AlN [P63mc], N-site Se at a c-type TSD, b = [0001], u = [0001], lowest-energy core of those found, linear defect density 1/(10.0 Å)
functional: DFT (r2SCAN)
distance from Se to its nearest atom (at the core, charge +1): 2.48 Å
Löwdin charge of Se (at the core, charge +1): -0.11 e
distance of its best site from the core's centre (charge +1): 1.7 Å
excess Voronoi volume of its best site in the clean core (charge +1): 24.5 %